Calculated properties

crystal & case & method & remark & result \\
\hline
pyridine adsorbed on Ge(110), with one H on each top Ge atom & coverage 0.74 per nm², intact & rev-vdW-DF2//r2SCAN+rVV10 & not checked against measurements & adsorption energy (negative if bound) -0.34 eV \\
SiH2Cl2* on Si-terminated IrSi(011) (b < a < c) at a preadsorbed Cl coverage of 8.9 nm⁻² & 1.57 nm² cell & optB88-vdW//rev-vdW-DF2 & the same calculation in rev-vdW-DF2 missed its lab check on clean surfaces & adsorption energy E_ads (negative = bound) -0.43 eV \\
Ti(CH3)Cl3 adsorbed on Al-terminated γ-TiAl(110) precovered with 6.6 C2H5 per nm² & 1.37 nm² cell & optB88-vdW//rev-vdW-DF2 & the same calculation in rev-vdW-DF2 missed its lab check on clean surfaces; the surface itself rearranges; an adsorbed state may be short-lived; may include a further rebuilding of the surface & adsorption energy E_ads (negative = bound) -0.65 eV \\
CH3/Si-terminated NbSi2(10-12) with an Cl precoverage of 9.1 nm⁻² & 1.53 nm² cell & rev-vdW-DF2 & this method missed its lab check on clean surfaces; the surface itself rearranges; the layer rearranges into a higher form than its reference, and a lower one may exist; the layer has a lower arrangement that the search missed; the search may have missed a lower arrangement of the layer; may include a further rebuilding of the surface & adsorption energy E_ads (negative = bound) -2.11 eV; adsorption energy difference from the bare surface (positive if weaker) 0.44 eV \\
HCOOH(ads) on CO-precovered Mo(110) with a CO areal density of 7.1 × 10^14 cm⁻² & 1.12 nm² cell & optB88-vdW//rev-vdW-DF2 & the same calculation in rev-vdW-DF2 missed its lab check on clean surfaces & adsorption energy E_ads (negative = bound) -1.56 eV; adsorption energy difference from the bare surface (positive if weaker) 0.16 eV \\
SiH2Cl2 on tetragonal WSi2(112), Si-terminated, precovered with N(CH3)2 (4.0 nm⁻²) & 1.24 nm² cell & RPBE//rev-vdW-DF2 & the same calculation in rev-vdW-DF2 missed its lab check on clean surfaces & adsorption energy E_ads (negative = bound) 0.30 eV; adsorption energy difference from the bare surface (positive if weaker) 0.13 eV \\
NO/hydroxylated bixbyite In2O3(111), bridging OH density 3.4 nm⁻² & coverage 0.56 per nm², intact & RPBE-D3//r2SCAN+rVV10 & not checked against measurements & adsorption energy (negative if bound) -0.27 eV \\
adsorbed CH3 on CoAl(110) (mixed Al/Co termination, Al(CH3) precoverage 7.7 nm⁻²) & 0.91 nm² cell & RPBE//rev-vdW-DF2 & the same calculation in rev-vdW-DF2 missed its lab check on clean surfaces & adsorption energy E_ads (negative = bound) 0.11 eV; adsorption energy difference from the bare surface (positive if weaker) 1.80 eV \\